Calculated properties

α-cristobalite SiO2(101) with a single-silanol density of 4.9 nm⁻², band of the skeletal bend at C bonded to three C and N (mixed with the C-C stretch of CH3 bonded to C; rock of CH3 bonded to C; the highest in wavenumber of 3 such; 5 modes per cell) at the reacting site after the step O-H* + Mo(NtBu)2(NMe2)2 → O-Mo(NtBu)2(NMe2)* + HNMe2, 1.6 nm² cell; rev-vdW-DF2 (remark: not checked against measurements; the product may have lower forms); IR intensity per cell with the field normal to the surface 14 km/mol
Si(001)-(2×1) surface terminated with hydrogen except at the reaction site, band of the scissor of SiH2 bonded to Cl and Si (one mode per cell) at the reacting site after the step SiH2Cl2(g) → SiH2Cl* + Cl* (at the two atoms of one dimer (bare Si and bare Si)), 2.4 nm² cell; DFT (PBEsol) (remark: not checked against measurements; the product may have lower forms; rough, from few k-points); IR band intensity per simulation cell (sum over both field directions parallel to the surface) 120 km/mol
(0001) surface of β-Si3N4 bearing 6.0 NH2 and 6.0 NH per square nanometer, band of the N-H stretch of weakly hydrogen-bonded NH bonded to two Si (2 modes per cell) at the reacting site before the step N-H* + MoCl5 → N-MoCl4* + HCl, 1.5 nm² cell; DFT (PBEsol) (remark: not checked against measurements; rough, from few k-points); IR band intensity per simulation cell (sum over both field directions parallel to the surface) 880 km/mol